Computed values

Compound  Space group  Case  Functional  Remark  Result
fluorite PtAl2(110) with a flat, clean surface  -  148 Å² surface cell  DFT-r2SCAN  -  relaxation of the surface layer spacing d_12 (positive if it expands) -4.6 %
Ga2O3 in the amorphous phase  -  O atom (bonded to 3 Ga; 2.99 Å from the defect) at an O vacancy (charge 0; the missing O was bonded to 3 Ga; nearest metals Ga at 1.4 Å, Ga at 1.8 Å, Ga at 2.2 Å, Ga at 2.8 Å and Ga at 3.0 Å)  HSE06 on r2SCAN geometries  such values missed their lab check; a learned potential made the glass  ¹⁷O quadrupolar coupling constant C_Q 4.67 MHz
the reaction Cu(hfac)(cod)* + O* → Cu(cod)* + CF3C(O)2CHC(CF3)O* on Cu(111)  -  cod: 1,5-cyclooctadiene, hfac: hexafluoroacetylacetonate  harmonic transition-state theory on r2SCAN+rVV10//rev-vdW-DF2  the same calculation in rev-vdW-DF2 missed its lab check on barriers; the saddle is only one stage's, and another may be higher; DFT didn't follow the whole path  log10 k_b (s⁻¹ per site, unit coverages) at 300 °C 9.0
amorphous InGaZnO4  -  reaction Ga-O + NH3 → Ga-NH2 + H-O of one molecule with one Ga-O bond, at one 1.84 Å bond picked as typical, with the attacked Ga bonded to 4 O, and the leaving O to 2 Ga and 1 Zn at angles of 118° and 122° to the bond  PBE0-D3(BJ) on r2SCAN+rVV10 geometries  not checked against measurements; a learned potential made the glass; other bonds change too; the search is unsure in glasses with a metal  pre-reactive complex energy relative to the separated reactants (free molecule and empty glass) 0.27 eV
tetragonal ZrSiO4  No. 141  defect pair of a nitrogen-for-oxygen substitution and an yttrium-for-zirconium substitution, charge 0, spin 1, about Cs symmetry, nucleus: O with 1 Si at 1.60 Å and 2 Zr at 2.14 to 2.28 Å, 2.7 Å from the atom with the most spin, mean of 2 alike  DD-PBE0 on HSE06 geometries  -  a_iso(¹⁷O) -1.93 MHz; ¹⁷O dipolar hyperfine coupling T (A∥ = a_iso + 2T) -2.89 MHz; Voronoi atomic spin population ρ 0.030 electrons
hexagonal GaN  -  defect pair of a magnesium-for-gallium substitution and a manganese-for-gallium substitution, charge -1, spin 2, about Cs symmetry, nucleus: Ga with 4 N at 1.92 to 1.96 Å, 3.18 Å from the atom with the most spin, mean of 2 alike  DFT-HSE06  the isotropic part lacks core polarization  smallest-magnitude principal value of the ⁶⁹Ga hyperfine tensor 23.7 MHz; ⁶⁹Ga principal hyperfine coupling constant (second largest in magnitude) 24.2 MHz; ⁶⁹Ga A-tensor eigenvalue of largest magnitude 28.7 MHz
an extra Ir atom in amorphous Ta2O5  -  charge 0, mean over cells  PBEsol on r2SCAN geometries  not checked against measurements; a learned potential made the glass  migration barrier over 10 Å from the lowest-energy site 1.51 eV
amorphous 1:1:4 indium-gallium-zinc oxide  -  O atom (bonded to 4 Zn at 1.93 to 2.05 Å), defect-free, quenched sample 6  DFT-r2SCAN  such values missed their lab check; a learned potential made the glass  ¹⁷O quadrupolar coupling constant C_Q 3.61 MHz; quadrupole asymmetry parameter η 0.42
hydroxylated α-cristobalite SiO2(101) (4.9 OH/nm², single silanols)  -  etch step (*CH2)2(*O)SiF + HF(g) + H2O(g) → (*CH2)2SiF2 + *OH + H2O(g) (HF breaking the Si-O back bond, with H2O as the proton's relay; CH2 in place of two of the site's O neighbours), 1.63 nm² cell  rev-vdW-DF2//r2SCAN+rVV10  r2SCAN+rVV10 missed its lab check on barriers; a higher saddle may lie on the way; a lower path may exist; the saddle covers only a later part of the step  activation energy from the adsorbed state 2.31 eV; transition-state energy relative to the separated reactants 0.99 eV
indium gallium oxide (amorphous, 2 In per 1 Ga)  -  O atom (bonded to 1 In and 2 Ga; 3.98 Å from the defect) at an O vacancy holding two H (charge +2; as one H on metal and a hydroxyl; the missing O was bonded to 1 In and 2 Ga; nearest metals Ga at 1.8 Å, Ga at 2.0 Å, In at 2.6 Å, In at 3.3 Å and In at 3.3 Å)  DFT-r2SCAN  such values missed their lab check; a learned potential made the glass; includes a lasting rearrangement of the glass  ¹⁷O quadrupolar coupling constant C_Q 4.38 MHz; quadrupole asymmetry parameter η 0.71
an O vacancy near the interface of amorphous Al2O3 on monolayer MoS2  -  2.1 Å into the amorphous Al2O3 from interface 1, total charge 0, reaction: the O vacancy + H2 → 2 H on its cations  HSE06+D3(BJ) + transition-state theory with a kT/h prefactor  one path at one site in one model; may include a change elsewhere in the stack; not checked against measurements  log10 of the zero-point-energy-corrected forward reaction frequency in Hz (s⁻¹) at 125 °C 6.9; log10 of the zero-point-energy-corrected forward reaction frequency in Hz (s⁻¹) at 400 °C 9.6; base-10 logarithm of the reverse rate constant (s⁻¹) including zero-point energy at 125 °C -5.5; base-10 logarithm of the reverse rate constant (s⁻¹) including zero-point energy at 400 °C 2.2
a-Si2N2O (1.7 NH2 nm⁻², 3.4 OH nm⁻², 3.4 NH nm⁻²)  -  etch step (*NH)2(*O)Si(OH) + HF(g) → (*NH)2SiF(OH) + *OH (HF breaking the Si-O back bond), at the Si that starts bonded to O at 1.62, O at 1.66, N at 1.70 and N at 1.73 Å, whose 1.66 Å bond breaks, 1.18 nm² cell  rev-vdW-DF2//r2SCAN+rVV10  r2SCAN+rVV10 missed its lab check on barriers; a higher saddle may lie on the way; its edge-sharing tetrahedra may be unusually reactive; one patch of a glass that a learned potential made; one site of one small amorphous model; the product has a lower form; the surface is metastable, as it has a lower form  back-reaction barrier 1.32 eV
gaseous Hf(GeH3)(NMe2)3  -  name: tris(dimethylamido)(germyl)hafnium  binary-encounter-Bethe (BEB) theory on G0W0 levels//ωB97X-D3(BJ)  not checked against measurements  total electron impact ionisation cross-section at 70 eV 36.3 Å²; total electron impact ionisation cross-section at 100 eV 34.8 Å²; total electron impact ionisation cross-section at 200 eV 27.1 Å²; total electron impact ionisation cross-section at 500 eV 15.6 Å²; total electron impact ionisation cross-section at 1000 eV 9.42 Å²
GeS2 glass  -  one Xe atom, at one cell's lowest site, centred 2.87 Å from the nearest atom of the undisturbed glass, closest contact Xe to S 3.55 Å  PBE0-D3(BJ) on r2SCAN+rVV10 geometries  not checked against measurements; a learned potential made the glass  dissolution energy (referenced to the free gas, negative if favorable) -0.16 eV
In2O3 in the amorphous phase  -  In atom (bonded to 5 O; 2.56 Å from the defect) at interstitial H (charge -1; as a hydroxyl; nearest metals In at 2.6 Å, In at 2.7 Å, In at 2.7 Å, In at 2.9 Å and In at 3.5 Å)  DFT-r2SCAN  not checked against measurements; a learned potential made the glass; it may ionize in a larger cell; metals trap two of the electrons, and in HSE06 such forms are almost never as stable as charge +1; includes a lasting rearrangement of the glass; without the cell's charged background, about 0.2 eV higher per unit of positive charge; with the core hole its sign may differ  initial-state contribution to the In 1s binding energy shift from the average over In atoms in the defect-free film 0.23 eV; initial-state In 1s core-level shift (CLS) from the same atom's binding energy in the pristine structure -0.01 eV
gaseous ethanol (EtOH)  -  O atom (bonded to H and C), isolated molecule  all-electron r2SCAN ΔSCF on r2SCAN+rVV10 geometries  -  shift in O 1s core ionisation energy relative to oxygen attached to 2 H in H2O gas -1.12 eV
N2O on PF3-precovered Ru(0001) (2.9 PF3/nm²)  -  1.02 nm² cell  r2SCAN+rVV10//rev-vdW-DF2  the same calculation in rev-vdW-DF2 missed its lab check on clean surfaces; an adsorbed state may be short-lived  change in adsorption energy relative to the clean surface (positive = weaker binding) 0.04 eV
interstitial O near the interface of SiO2 on the polar faces of 4H-SiC  -  2.2 Å into the 4H-SiC from interface 2, the C face, (000-1), of 4H-SiC against SiO2, bonded to 3 Si at charge +2, bonded to 1 C + 2 Si at charge -2  DFT-HSE06  one site in one model; the defect moves or rebonds away from this site; its depth differs with its charge  total spin moment in charge state +2 0.00 μB; shortest bond length of the O atom, to Si, charge state +2 1.743 Å; IAO atomic charge of O for the defect in charge state +2 -0.79 e
the reaction Al(C2H5)3* → Al(C2H5)2* + C2H5* on Al/Co-terminated CoAl(110) precovered with 2.2 CH2CHCH2 per nm²  -  0.91 nm² cell  harmonic transition-state theory on rev-vdW-DF2  this method missed its lab check on clean surfaces' barriers; an adsorbed state may be short-lived; no saddle, as the path falls straight to the products; may be too fast, as any rise to the separated fragments isn't counted  log₁₀ of the forward rate constant k_f (s⁻¹) at 200 °C 9.8; log₁₀ of the forward rate constant k_f (s⁻¹) at 300 °C 10.0; log₁₀ of the forward rate constant k_f (s⁻¹) at 400 °C 10.2
gaseous MoO(NMe2)2  -  name: bis(dimethylamido)oxomolybdenum  G0W0@ωB97X-D3(BJ)//ωB97X-D3(BJ)  not checked against measurements  vertical ionization energy from occupied level 19 (counted from the HOMO, degenerate levels as one) 27.7 eV
amorphous 1:3:2 indium-gallium-zinc oxide  -  Zn atom (bonded to 4 O; 3.41 Å from the defect) at interstitial H (charge -1; as H on metal; nearest metals In at 1.9 Å, Ga at 1.9 Å, Zn at 2.0 Å, Ga at 3.1 Å and Ga at 3.3 Å)  DFT-r2SCAN  not checked against measurements; a learned potential made the glass; usually not the lowest form at this charge; without the cell's charged background, about 0.2 eV higher per unit of positive charge; with the core hole its sign may differ  initial-state contribution to the Zn 1s binding energy shift from the average over Zn atoms in the defect-free film -0.21 eV; initial-state Zn 1s core-level shift (CLS) from the same atom's binding energy in the pristine structure 0.02 eV
rutile SnO2  P42/mnm  Y on Sn's site, charge +1, spin 1, about C2v symmetry  DD-PBE0 on HSE06 geometries  -  total spin population on the O atoms 2.04 electrons; total spin population on the Sn atoms -0.03 electrons; total spin population on the Y atoms -0.01 electrons
bare Si(111), with adatoms and rest atoms (2×2)  -  etch step CH3F(g) → CH3 (on 1 Si) + F (on 1 Si) (CH3F breaking its C-F bond), 1.54 nm² cell  transition-state theory on rev-vdW-DF2//r2SCAN+rVV10  not checked against measurements  log10 of the gas-surface reaction rate per open site in s⁻¹ at 1 Torr and 25 °C, gas phase as the initial state -4.6; log10 of the gas-surface reaction rate per open site in s⁻¹ at 1 Torr and 250 °C, gas phase as the initial state -1.8; log10 of the gas-surface reaction rate per open site in s⁻¹ at 1 Torr and 600 °C, gas phase as the initial state -0.1; log10 of the surface reaction rate constant in s⁻¹ at 25 °C, from the adsorbed state 1.2; log10 of the surface reaction rate constant in s⁻¹ at 250 °C, from the adsorbed state 5.3; log10 of the surface reaction rate constant in s⁻¹ at 600 °C, from the adsorbed state 7.5
bare Ag(111)  -  ordered monolayer of the amine C18H39N (R-NH2 → RNH2*, R = octadecyl), 3.97 molecules per nm², 2 per cell  BEEF-vdW on rev-vdW-DF2 geometries  not checked against measurements; not every molecule is bonded to the surface  per-molecule reaction energy ΔE_r (from the uncoated surface and gaseous reactant, ΔE_r < 0 favorable) -1.24 eV
rhombohedral perovskite LaAlO3  -  defect pair of a magnesium-for-aluminum substitution and a silicon-for-aluminum substitution, charge 0, atom: Si with 6 O at 1.75 to 1.83 Å, part of the defect  HSE06 ΔSCF on r2SCAN geometries  such values missed their lab check; the frozen core may make Si's shifts 10 to 20% too large  Si 2p BE shift referenced to the silicon-on-aluminum defect with charge +1 -0.21 eV
β-Si3N4  No. 176  defect pair of a magnesium-for-silicon substitution and antisite silicon on the nitrogen sublattice, charge 0, spin 1/2, on the N site with 3 Si at a mean 1.73 Å, about Cs symmetry, nucleus: Mg with 3 N at 2.12 to 2.18 Å and 1 Si at 2.45 Å, part of the defect, 2.53 Å from the atom with the most spin  DFT-HSE06  the isotropic part lacks core polarization  ²⁵Mg A-tensor eigenvalue closest to zero -2.71 MHz; magnesium-25 hyperfine interaction along the principal axis of second-strongest coupling 7.14 MHz; largest-magnitude ²⁵Mg A-tensor eigenvalue 7.90 MHz
HfZrO4  Pc  S on O's site, on the O site with 1 Hf + 2 Zr neighbours at a mean 2.11 Å, net spin 0 μB at charge 0 and 1 μB at charge -1, in a metastable form at charge 0  DFT-r2SCAN  such values missed their lab check  structural relaxation energy of the q = 0 state from the atomic positions of the q = -1 state 0.56 eV; Huang–Rhys factor on the q = 0 potential energy surface, starting from the q = -1 structure 10; effective phonon frequency ħΩ for charge state 0 in the 0/-1 configuration coordinate diagram 39 meV; effective phonon frequency ħΩ for charge state -1 in the 0/-1 configuration coordinate diagram 28 meV
wz-ZnO with a cation-site Mn concentration of 25%  -  stress-free, one quasi-random Zn36Mn12O48 cell  r2SCAN+rVV10  an electronic state is unsure  mass density 5.424 g cm⁻³
Co atom inserted into amorphous TeO2  -  Fermi level at mid-gap  HSE06 on r2SCAN geometries  not checked against measurements; a learned potential made the glass  energetically favoured charge state 2 e
reaction Al(C2H5)3* → Al(C2H5)2* + C2H5* on Al-terminated γ-TiAl(110) precovered with 7.3 Br per nm²  -  1.37 nm² cell  r2SCAN+rVV10//rev-vdW-DF2  the same calculation in rev-vdW-DF2 missed its lab check on clean surfaces' barriers; the layer has a lower arrangement that the search missed; the saddle has no imaginary mode on a rigid slab; the surface itself rearranges; may include a further rebuilding of the surface; the saddle is mainly another motion than the bond's breaking; the slab's lower magnetic state isn't used; the clean surface's value is doubtful; it binds differently on the clean surface  change in apparent activation energy relative to the clean surface, both measured from the gas phase 0.44 eV
Ge substituted at the Ru position in non-crystalline Ru50Ti50  -  mean over sites  PBEsol on r2SCAN geometries  not checked against measurements; a learned potential made the glass  substitution energy relative to bulk Ge and bulk Ru -0.76 eV
amorphous In-Ga-Zn oxide (In:Ga:Zn = 3:1:2)  -  O atom (bonded to 3 In; 3.86 Å from the defect) at interstitial H (charge +1; as a hydroxyl; nearest metals In at 2.4 Å, In at 2.4 Å, Ga at 2.4 Å, Zn at 2.6 Å and Zn at 3.2 Å)  HSE06 on r2SCAN geometries  such values missed their lab check; a learned potential made the glass  ¹⁷O quadrupolar coupling constant C_Q 4.44 MHz